Calculated properties

Compound  Space group  Case  Theory  Remark  Result
GaSe  -  two-dimensional crystal, uniaxial ΔL/L0 = +3% along the in-plane direction orthogonal to a shortest lattice vector  GGA-PBE  -  electron affinity (EA) 4.22 eV
ScTaV4  F-43m  -  GGA-PBEsol  doubtful: it includes the strain energy of another functional's geometry  E_f 0.14 eV per atom
In4PAs3  Cmm2  +3.6% biaxial strain in the (100) plane, other dimensions held  GFN1-xTB (tight binding)  without LO-TO splitting  top zone-centre optical mode 293 cm-1
Sr2HfTiO6  Pmm2  uniaxial [010] strain of +2%  GGA-PBEsol  -  energy relative to the unstrained structure 4.247 meV/atom; uniaxial tensile stress (negative in compression) 5.399 GPa
MgCd2SeTe2  Cm  +1.5% uniaxial strain along [010]  MACE-MPA-0+D3(BJ) (machine-learned potential)  -  average volume per atom 32.2 Å³ per atom
half-Heusler HfPtGe  -  -  GGA-PBEsol  doubtful  relative permittivity εr (electronic contribution, averaged over directions) 17.00; directionally averaged long-wavelength refractive index 4.123
HfSi2O6  C222  -  HSEsol  -  calculated minimum direct band gap 6.819 eV
ZrS2  Fm-3m  -  GGA-PBEsol  -  density of states N(E) averaged over approximately EF ± 0.2 eV 0.208 states/eV per atom; mean magnitude of the group velocity on the Fermi surface 3.287 10⁵ m/s; energy relative to the P42/nmc phase 55.65 meV/atom
Pb4S2SeTe  Pm  -  optB86b-vdW  -  average volume per atom 29.7 Å³ per atom
fcc Ti  -  -  LAK  -  density of states N(E) averaged over approximately EF ± 0.4 eV 1.451 states/eV per atom
Cu2HfVO4  P4/mmm  at 8 GPa  GGA-PBEsol  -  lattice parameter along the a axis 4.273 Å; cell parameter along the c axis 4.239 Å; ρ_calc 9.023 g cm⁻³; mean nearest-neighbour distance 2.119 Å; shortest V–neighbor distance in the first coordination shell 2.119 Å; maximum first-shell V–neighbour separation r_max 2.136 Å
HfZrO4  R-3m  -  GGA-PBEsol  -  lattice parameter along the a axis 3.572 Å; cell parameter along the c axis 17.50 Å; ρ_calc 8.598 g cm⁻³; mean nearest-neighbour distance 2.182 Å; closest interatomic contact involving zirconium 2.190 Å